First-principles data

## Cd₃Be₂Se₄Te (Imm2)
HSE06 results
ΔEf: -0.70 eV per atom

## InGaSeTe (P6̄m2)
r²SCAN+D3(BJ) results
ΔEf: -0.48 eV per atom

## CoNiSi (P6₃/mmc)
r2SCAN results
ΔEf: -0.36 eV per atom

## KNi₂S₂ (I4/mmm)
WC results
remark: doubtful: it includes the strain energy of another functional's geometry
ΔEf: -0.65 eV per atom

## Cu₂InGaSe₄ (I4̄)
optB88-vdW results
remark: doubtful: it includes the strain energy of another functional's geometry
ΔEf: -0.36 eV per atom

## ordered BaTe₀.₇₅S₀.₂₅ (Pm3̄m)
PET-OMat-S (machine-learned potential) results
ΔEf: -1.81 eV per atom

## Li₇In (P1̄)
HSE06 results
ΔEf: -0.15 eV per atom

## RuNiAu₅Al (Pmm2)
PBEsol results
ΔEf: 0.04 eV per atom

## PuNi3-type YNi₃
SevenNet-l3i5 (machine-learned potential) results
ΔEf: -0.42 eV per atom

## Mg4Li3Ge (R-3m)
rMS-RPBEl results
ΔEf: -0.09 eV per atom

## YPd4Cu2In (R-3m)
PET-OMAD-S (machine-learned potential) results
ΔEf: -0.49 eV per atom

## In2GaBAs4 (I-42m)
TM results
remark: doubtful: it includes the strain energy of another functional's geometry
ΔEf: -0.04 eV per atom

## HNiTe₂ (Pmn2₁)
LDA results
remark: doubtful: it includes the strain energy of another functional's geometry
ΔEf: -0.04 eV per atom

## neptunium mononitride (Fm3̄m)
r2SCAN results
remark: doubtful
ΔEf: -1.64 eV per atom
experimental value: formation enthalpy -305 kJ/mol (298.15 K, assessed value, from vaporisation data near 2000 K, vapour pressure measurements)

## LuMnRh₂ (Pmmm)
PET-OMat-S (machine-learned potential) results
ΔEf: -0.59 eV per atom

## Ge₂Mg₂STe₃ (P4/mmm)
LDA results
remark: doubtful: it includes the strain energy of another functional's geometry
ΔEf: -0.53 eV per atom

## ZrAg₅ (P4/mmm)
r2SCAN results
ΔEf: 0.00 eV per atom

## Sr₂Co₂In (Immm), spins ferromagnetic
HSE06 results
ΔEf: -0.05 eV per atom

## AsSeI (C2/m)
rVV10 results
ΔEf: -0.35 eV per atom

## HfZr₂Pt₄As₄ (I4̄2m)
PBEsol results
ΔEf: -0.80 eV per atom

## CdZn3S3Te (R3m)
PET-OMat-S (machine-learned potential) results
ΔEf: -0.64 eV per atom

## Cu₂Co₃In₃ (P6̄2m)
r2SCAN results
ΔEf: 0.26 eV per atom

## Ti₂WAl₂ (C2/m)
r2SCAN results
ΔEf: -0.27 eV per atom

## Li₄CoN₂ (Immm)
PBEsol results
ΔEf: -0.31 eV per atom

## NbWTe5 (P21/m)
rev-vdW-DF2 results
ΔEf: -0.20 eV per atom

## BaSrScSbO6 (R3)
r2SCAN results
ΔEf: -3.00 eV per atom

## Hg2Cd2S2TeSe (Cm), Cm order
PET-OMAD-S (machine-learned potential) results
ΔEf: -0.34 eV per atom

## ScInPo2 (P-3m1)
r2SCAN results
ΔEf: -0.75 eV per atom

## ordered Co₃Al₂.₅Ga₁.₅ (Pm)
HSE06 results
remark: doubtful: it includes the strain energy of another functional's geometry
ΔEf: -0.20 eV per atom

## WMo₄Si₃ (I4/mcm)
PET-MAD-S 1.6 (machine-learned potential) results
ΔEf: -0.36 eV per atom

## digallium tritelluride (Fmm2)
rev-vdW-DF2 results
ΔEf: -0.15 eV per atom
experimental value: Ga2Te3 (α, F-43m): formation enthalpy -239 kJ/mol

## Cs₄RbKAs₂ (P6̄m2)
PET-MAD-S 1.6 (machine-learned potential) results
ΔEf: -0.43 eV per atom